Simulation summary

Q: What does CCSD(T)//ωB97X-D3(BJ) give for the gas-phase dissociation CH2FCF2 → C2HF3 + H (parent molecule: 1,1,2-trifluoroethyl radical) (remark: not checked against measurements)?
A: The bond dissociation energy at 0 K is 1.81 eV.

Q: What does HSE06 on r2SCAN geometries give for an O atom (bonded to 2 In and 1 Ga; 3.44 Å from the defect) at an O vacancy (charge 0; the missing O was bonded to 2 In and 2 Zn; nearest metals In at 1.7 Å, Zn at 2.1 Å, In at 2.2 Å, Zn at 2.6 Å and Ga at 3.2 Å) in a-InGaZnO (In:Ga:Zn = 3:1:1) (remark: such values missed their lab check; a learned potential made the glass)?
A: The C_Q (e²qQ/h) of ¹⁷O is 3.96 MHz.

Task: estimate the HSE06 on r2SCAN geometries result for an In atom (bonded to 6 O; to 5 O without the defect; 2.62 Å from the defect) at interstitial H (charge -1; as a hydroxyl; nearest metals In at 2.6 Å, In at 2.6 Å, In at 2.8 Å, Zn at 3.1 Å and In at 3.2 Å) in amorphous In-Ga-Zn oxide (In:Ga:Zn = 2:2:1) (remark: such values missed their lab check, which had only other elements; a learned potential made the glass; metals trap two of the electrons, and in HSE06 such forms are almost never as stable as charge +1; includes a lasting rearrangement of the glass).
Answer: nuclear quadrupole interaction constant C_Q(¹¹⁵In) 119 MHz

Q: What does r2SCAN+rVV10 give for the P21/c monoclinic phase of Hf0.5Zr0.5O2 with La dopants at 6.25% of cation sites and charge-neutralizing O vacancies at 1.56% of sites (clamped to the polar phase's (001) plane at 0% biaxial strain, in its own lowest orientation, one quasi-random Hf15Zr15La2O63 cell) (remark: not checked against measurements)?
A: The pseudocubic lattice parameter, shortest axis is 5.066 Å, the intermediate edge length of the pseudocubic cell is 5.274 Å and the longest pseudocubic lattice parameter is 5.281 Å.

Q: What does harmonic transition-state theory on optB88-vdW//rev-vdW-DF2 give for N2(ads) → 2 N(ads) on Rh(211) (remark: the same calculation in rev-vdW-DF2 missed its lab check on barriers)?
A: The log10(kf/s⁻¹) at 200 °C is -2.0, the log10(kf/s⁻¹) at 300 °C is 0.3, the log10(kf/s⁻¹) at 400 °C is 1.9, the common logarithm of the rate constant of the back reaction in s⁻¹ per site, at 300 °C and unit coverages is -1.0 and the log10 of the reaction probability per gas-surface collision at 300 °C is -7.9.

Task: estimate the r2SCAN result for Ca and Ta co-doped wurtzite GaN (33.3% and 16.7% of cation sites, respectively) (stress-free, one quasi-random Ga24Ca16Ta8N48 cell) (remark: not checked against measurements).
Answer: longitudinal sound velocity v33^D 4.41 km/s

Task: estimate the scalar-relativistic r2SCAN result for an isolated neutral Mg–Mn atom pair (lowest electronic state found, spin-unrestricted).
Answer: expectation value of the total spin-squared operator S² at r = 0.45 Å 0.77, expectation value of the total spin-squared operator S² at r = 0.5 Å 0.77, expectation value of the total spin-squared operator S² at r = 0.6 Å 0.76, expectation value of the total spin-squared operator S² at r = 0.7 Å 0.77, expectation value of the total spin-squared operator S² at r = 0.8 Å 0.91 and expectation value of the total spin-squared operator S² at r = 0.9 Å 1.00

Task: estimate the HSE06 on r2SCAN geometries result for an O atom (bonded to 2 In and 1 Ga at 1.90 to 2.04 Å) in amorphous InGaO_x (In/Ga = 2/1) (defect-free, quenched sample 1) (remark: such values missed their lab check; a learned potential made the glass).
Answer: C_Q (e²qQ/h) of ¹⁷O 5.41 MHz

Q: What does r2SCAN give for the 14 O atoms (those within 4 Å of the defect) at an O vacancy (charge 0; the missing O was bonded to 3 Ga; nearest metals Ga at 1.6 Å, Ga at 1.6 Å, Ga at 1.9 Å, Ga at 3.4 Å and Ga at 3.5 Å) in amorphous Ga2O3 (remark: not checked against measurements; a learned potential made the glass)?
A: The mean initial-state ΔEB(O 1s) relative to the same atoms with no defect is 0.00 eV.

Q: What does DD-r2SCAN give for interstitial Ge in zinc-blende SiGe (F-43m) (an ordered alloy, in its lowest form at each charge) (remark: not checked against measurements)?
A: The relaxation volume in charge state +2 with the Fermi level at the valence band maximum is 19.8 Å³, the Ω_rel for q = +2 with EF at the conduction-band minimum is 14.5 Å³, the linear strain dependence of the formation energy under in-plane biaxial tension on (001), defect charge +2, Fermi level pinned at the valence band edge is -139 meV/% and the rate of change of formation energy with axial tensile strain, stress applied along [110] only, charge +2, electron chemical potential at the valence band maximum is -67 meV/%.

Q: What does B2GP-PLYP-D3(BJ)//ωB97X-D3(BJ) give for the gas-phase ion-pair formation e⁻ + As(OMe)3 → As(OMe)2⁺ + OCH3⁻ + e⁻ (remark: not checked against measurements)?
A: The thermodynamic threshold (T = 0 K) is 8.67 eV.

Q: What does HSE06 give for Ge on N's site in wurtzite AlN (P63mc) (charge 0, spin 1/2, about C1 symmetry, nucleus: N with 4 Al at 1.87 to 1.89 Å, 3.13 Å from the atom with the most spin, mean of 2 alike)?
A: The ¹⁴N HFC principal value Aii (lowest in magnitude) is 3.88 MHz, the nitrogen-14 hyperfine interaction tensor eigenvalue with the middle absolute value is 3.93 MHz, the largest-magnitude principal value of the ¹⁴N hyperfine tensor is 8.45 MHz and the core-polarization correction to the ¹⁴N Fermi-contact hyperfine coupling is -1.36 MHz.

Q: What does r2SCAN give for the bcc Mo(110) / C11b MoSi2(110) junction (listed from the bottom up, matched at 10:4 surface cells, strained by up to 0.7%, each crystal's close-packed rows turned from the last one's by 4°) (remark: an idealized interface)?
A: The Mo–MoSi2 interlayer spacing (Mo bottom, MoSi2 top) is 2.31 Å, the minimum Mo–Si distance across the lower Mo/upper MoSi2 interface is 2.59 Å and the shortest Mo-Mo distance (between the lower Mo and the upper MoSi2) is 2.72 Å.

Q: What does ωB97M-V/C-PCM//B3LYP-D4 with no outer waters give for the formation of [Fe(CH3S)(H2O)5]²⁺ from [Fe(H2O)6]³⁺ and CH3S⁻ in aqueous solution with release of H2O (ligand, in any protonation state: methanethiolate) (remark: the same calculation in ωB97M-V/SMD missed its lab check; a ligand is largely a radical, so the oxidation state is only formal)?
A: The log10 of the stability constant at 25 °C is 33.3.

Q: What does B3LYP-D4/C-PCM give for the first transition state in the aqueous cleavage of the Si-N bond of Si(OPO(OH)2)(OH)2-NHSiH3 (a cluster model of nitride in phosphoric acid) by acid hydrolysis with H3O⁺ (3 further explicit waters, etchant at 1 mol/L, associative path; at this point: Si-O forms)?
A: The distance between the central Si and the leaving N is 1.845 Å, the magnitude of the imaginary frequency ν‡ is 103 cm-1, the incipient Si–O bond length is 2.316 Å and the angle between the forming bond and the leaving-group bond is 180 °.

Task: estimate the r2SCAN result for an O atom (bonded to 1 In, 1 Ga and 1 Zn; 3.37 Å from the defect) at an O vacancy holding one H (charge +1; as H on metal; the missing O was bonded to 3 In; nearest metals In at 2.2 Å, In at 2.2 Å, In at 3.0 Å, Zn at 3.2 Å and In at 3.7 Å) in low-density amorphous structure of InGaZnO4 at 4.75 grams per cubic centimetre (remark: not checked against measurements; a learned potential made the glass; without the cell's charged background, about 0.2 eV higher per unit of positive charge; with the core hole its sign may differ).
Answer: O 1s XPS binding energy shift (initial-state approximation) referenced to the mean of all O sites in the defect-free film 0.09 eV and O 1s binding energy shift without final-state effects, relative to the same atom in the absence of the defect 0.17 eV

Q: What does HSE06 give for interstitial tantalum diffusion in gallium nitride (GaN) (path: the lowest for long-range travel within one plane, charge +2) (remark: a rival form or path lies close; the supercell may bias an open shell's anisotropy; not checked against measurements)?
A: The biaxial strain sensitivity of the activation energy for migration, (001) plane, tension positive is -101 meV/%, the lower limit over orientations of the slope of hopping barrier versus tensile strain, uniaxial loading along [100] is -92 meV/% and the (∂Em/∂ε)_max over orientations, uniaxial stress along [100], tension positive is 68 meV/%.

Q: What does rev-vdW-DF2 give for the bond-breaking step that turns adsorbed Al(CH3)3Cl into adsorbed Al(CH3)3 plus chlorine adatom on Al/Sc-terminated Al3Sc(111) (remark: this method missed its lab check; an adsorbate has partly split; the path may rise further; only an estimate, as no saddle converged)?
A: The Ea from the adsorbed reactant is 0.10 eV.

Task: estimate the RPBE//rev-vdW-DF2 result for dissociation of adsorbed SiH2I into adsorbed SiH2 and an adsorbed I atom on Si-terminated MnP-type RhSi(011) (axes b < a < c) (remark: the top lies below the separated reactants or products).
Answer: Ea from the adsorbed reactant 0.10 eV

Task: estimate the r2SCAN+rVV10 result for the etch step (*N)2(*NH)Si(OH) + HF(g) → (*N)2(*NH)SiF + H2O(g) (HF replacing OH, with a neighbouring group of the surface as the proton's relay) on β-Si3N4(0001) with 6.0 OH and 6.0 NH per nm² (1.50 nm² cell) (remark: the surface is metastable, as it has a lower form).
Answer: d(Si–F) of the new bond in the product 1.60 Å and d(N–H) of the new bond in the product 1.02 Å

Q: What does PBEsol + a Boltzmann size-effect model give for alpha-Ti (P63/mmc) ((0001) top surface, current along [11-20], single crystal with fully diffuse surfaces) (remark: not checked against measurements; the lattice has imaginary phonons at 295 K in one or more functionals)?
A: The resistivity of a 5 nm wide square wire at 295 K is 71.8 uOhm cm, the resistivity of a 10 nm wide square wire at 295 K is 59.8 uOhm cm and the resistivity of a 20 nm wide square wire at 295 K is 54.1 uOhm cm.

Q: What does rev-vdW-DF2 give for cobalt (0001) substrate carrying an adsorbed layer of atomic aluminum (0.85 nm² cell) (remark: lies above a mixture of thinner and denser layers in rev-vdW-DF2)?
A: The work function at a coverage of 4.7 per nm² is 4.59 eV, the Δq_Bader per adsorbate (mean, negative for electron gain) at 4.7 nm⁻² is 0.72 e, the work function at a coverage of 7.1 per nm² is 4.56 eV, the Δq_Bader per adsorbate (mean, negative for electron gain) at 7.1 nm⁻² is 0.67 e and the work function at a coverage of 16.5 per nm² is 4.40 eV.

Task: estimate the detailed balance with unit sticking on rev-vdW-DF2 result for CH3CH(CH3)CH(CH3)CH3 adsorbed on the Ru (10-15) facet (remark: this method missed its lab check on binding energies).
Answer: common logarithm of the desorption rate coefficient k_des in s⁻¹ at 200 °C 7.2, common logarithm of the desorption rate coefficient k_des in s⁻¹ at 300 °C 8.8 and common logarithm of the desorption rate coefficient k_des in s⁻¹ at 400 °C 9.9

Q: What does r2SCAN-D4//ωB97X-D3(BJ) give for cleavage of the RuOF2–F bond in gas-phase RuOF3 (remark: not checked against measurements)?
A: The bond dissociation energy at 0 K is 3.48 eV.